{"compound": "LiAgCo₂O₄", "space_group": "C2/m", "method": "GGA-PBEsol", "energy of formation [eV/atom]": -1.1}
{"compound": "La2ZrN2S2", "space_group": "P-6m2", "method": "vdW-DF-cx", "remark": "doubtful: it includes the strain energy of another functional's geometry", "energy of formation [eV/atom]": -1.7}
{"compound": "NaPbAs", "space_group": "P4/nmm", "method": "SevenNet-0 (machine-learned potential)", "remark": "doubtful: it relaxed to a cell whose proportions differ from the given one's by over 8%", "energy of formation [eV/atom]": -0.2}
{"compound": "WMoCrN₃", "space_group": "R32", "method": "SevenNet-l3i5 (machine-learned potential)", "energy of formation [eV/atom]": -0.3}
{"compound": "Sr₂BiTaO₆", "space_group": "Amm2", "method": "GGA-PBEsol", "energy of formation [eV/atom]": -2.5}
{"compound": "ruthenium monosilicide", "space_group": "P6₃/mmc", "system": "initial structure: wurtzite", "method": "DFT-LDA", "energy of formation [eV/atom]": 0.0, "experiment": "RuSi (phase not stated): formation enthalpy -84.5 kJ/mol, or -0.438 eV/atom (298 K)"}
{"compound": "magnesium hafnate", "space_group": "R3c", "method": "SCAN", "remark": "doubtful: it includes the strain energy of another functional's geometry", "energy of formation [eV/atom]": -3.6}
{"compound": "KSnH₃", "space_group": "Pm3̄m", "method": "PET-OMat-S (machine-learned potential)", "energy of formation [eV/atom]": 0.1}